DFT results

Compound & Space group & System & Method & Remark & Result \\
\hline
Si$_{0.5}$Ge$_{0.5}$(100)-(2×1):Cl surface with one Cl bonded to each dimer atom & - & one impact of a neutral 50 eV Ar atom, incident at 75° from the normal, on a line that passes 1.96 Å from Cl 2.0 Å above the top and 1.78 Å from Cl 1.9 Å above the top, slab at 0 K & r2SCAN molecular dynamics & not checked against measurements; one trajectory, not a mean & number of substrate bonds left broken 0.00 \\
HfZrO4 & Pc & La on Hf's site next to a vacancy of O, polar orthorhombic phase, Hf and Zr in alternate (001) planes, charge +2, spin 1/2, on the O site with 2 Hf and 1 Zr at a mean 2.11 Å, about C1 symmetry, nucleus: Zr with 7 O at 2.05 to 2.23 Å, 3.16 Å from the atom with the most spin & r2SCAN on HSE06 geometries & the defect's images may have set the spin's place; the isotropic part lacks core polarization; in a test radical the isotropic part was over 25% off the all-electron value & ⁹¹Zr anisotropic hyperfine coupling constant b (A∥ = a + 2b) -0.35 MHz \\
GaInO$_4$Zn & R3m & Gd$_\text{Ga}$ center, ordered approximant, zero net defect charge & GGA-PBEsol & - & shortest Gd–O distance around Gd (×3) 2.13 Å; k$_{stretch}$(Gd–O) for the 3 nearest O atoms 11.6 eV/Å²; Gd–O distance (4th nearest O atom) 2.20 Å; bond-stretching force constant k between Gd and its 4th closest O atom 6.6 eV/Å²; Gd–O distance (5th nearest O atom) 2.22 Å; bond-stretching force constant k between Gd and its 5th closest O atom 6.4 eV/Å² \\
Si–Si bond oxidation in Si(SiH$_3$)$_3$-SiH$_3$ (Si cluster model) by aqueous ClO⁻ & - & stepwise oxidation mechanism, 3 additional explicit waters, etchant concentration 1 mol/L & B3LYP-D4/C-PCM & this method missed its lab check; only the oxidant's O transfer was searched, and its Cl transfer may be much faster & free-energy increase ΔG at 25 °C between the two states identified by ωB97M-V as setting the barrier 62.5 kJ/mol \\
amorphous oxide with a metal composition of In:Ga:Zn = 10:1:1 & - & In atom (neighbours O at 2.12, 2.14, 2.15, 2.18, 2.30 and 2.33 Å; nearest metal Zn at 2.93 Å; 3.96 Å from the defect) at an O vacancy (charge +2; the missing O was bonded to 4 In; nearest metals In at 2.1 Å, In at 2.2 Å, In at 2.5 Å, In at 2.7 Å and In at 3.0 Å) & HSE06 ΔSCF on r2SCAN geometries & not checked against measurements; a learned potential made the glass; includes a lasting rearrangement of the glass; without the cell's charged background, about 0.2 eV higher per unit of positive charge & In 3d core-level binding energy shift relative to the In average in the defect-free film -0.22 eV \\
amorphous In-Zn oxide (In:Zn = 1:5) & - & In atom (bonded to 5 O; 3.19 Å from the defect) at interstitial H (charge +1; as a hydroxyl; nearest metals Zn at 2.4 Å, Zn at 2.6 Å, Zn at 2.6 Å, Zn at 2.8 Å and Zn at 2.9 Å) & r²SCAN & not checked against measurements; a learned potential made the glass; includes a lasting rearrangement of the glass; without the cell's charged background, about 0.2 eV higher per unit of positive charge; with the core hole its sign may differ & In 1s binding energy shift without final-state effects, relative to the In average in the defect-free film 0.18 eV; initial-state indium 1s core-electron binding energy minus that of the same atom without the defect -0.03 eV \\
4H-CSi & P6$_3$mc & (N$_\text{C}$–V$_\text{C}$) defect complex, h and k C sites, moment 0 μB for q = +1 and 1 μB for q = 0, metastable structure for q = 0 & HSE & such energies were too low in their lab check & vertical emission energy for radiative electron capture at charge state +1 0.35 eV; vertical electron photoionization energy of the defect in charge state 0 1.64 eV; vertical photoluminescence energy for hole capture at charge 0 1.50 eV; vertical photoionization energy for hole emission from charge state +1 2.79 eV \\
3-atom Sn nucleus on a Pt(111) substrate & - & lowest-energy structure found, unreacted with the surface & GGA-PBEsol & the same calculation in r2SCAN+rVV10 missed its lab check; the program warned about an electronic state & average binding energy per atom of the supported cluster, free-atom reference (positive = bound) 5.23 eV \\
monoclinic ZrO2 & P21/c & interstitial N, net spin 0 μB at charge +5 and 1 μB at charge +4, in a metastable form at charge +5 & HISS & a lower electronic state was found; one charge is never the lowest (negative U); an unsure charge correction; such values missed their lab check & FWHM at 0 K of the luminescence from electron capture by a centre of charge +5 0.59 eV \\
acidic In–O hydrolysis (cluster: In(OH)$_2$(H$_2$O)-OIn(OH)$_2$(H$_2$O), model for: In$_2$O$_3$, etchant: aq. H$_3$O⁺) & - & 3 additional explicit water molecules, 1 M etchant, hydrolysis & ωB97M-V/SMD//B3LYP-D4 & this method missed its lab check; the change with temperature is unreliable; the metal has fewer neighbors than in many solids, so may react far more easily than its film; the metal may hold too few waters; ωB97M-V's barriers on metals are below measured ones; forms with a further bridge, which can be much lower, were left out & Δ‡G at 80 °C (greatest increase from the reactants or any preceding local minimum) 43.3 kJ/mol; log10 of the reaction rate per bond in 1/s from the Eyring equation at 80 °C with 1 M etchant 6.5; Δ‡G at 160 °C (greatest increase from the reactants or any preceding local minimum) 42.7 kJ/mol; log10 of the reaction rate per bond in 1/s from the Eyring equation at 160 °C with 1 M etchant 7.8 \\
pristine (001) facet of m-HfO$_2$ & - & surface Hf atom (bonded to 6 O, and to N of the adsorbate; 1.0 Å below the adsorbate-free surface's top heavy atom) beside intact adsorbed N2H4, surface coverage 0.95 nm⁻² & HSE06 ΔSCF on r2SCAN+rVV10 geometries & its lab check passed, but had no case like this; the surface is metastable, as it has a lower form; less sure for a transition metal in a compound & ΔE$_B$(Hf 4f7/2) relative to the substrate line 0.10 eV \\
hexagonal La$_2$O$_3$ & - & Sc$_\text{La}$ center, charge -1, spin 1/2, about Cs symmetry, nucleus: O with 4 La at 2.32 to 2.43 Å, 2.34 Å from the atom with the most spin, mean of 2 alike & HSE & the cell is far too small for this state & ¹⁷O A$_{iso}$ -1.89 MHz; axial component of the ¹⁷O hyperfine tensor, (A∥ − A$_{iso}$)/2 -3.71 MHz; e²qQ/h for ¹⁷O 0.94 MHz; EFG asymmetry parameter η 0.68; net spin within the atom's Voronoi cell 0.071 electrons; site-projected net spin of p character (PAW sphere) 0.014 electrons \\